formula & space group & theory & volume [Å³/atom] \\
\hline
ordered Hf$_{0.75}$Zr$_{0.25}$O$_2$ & No. 1 & DFT-PBEsol & 11.0 \\
NbTaO$_5$ & No. 6 & DFT-PBEsol & 13.8 \\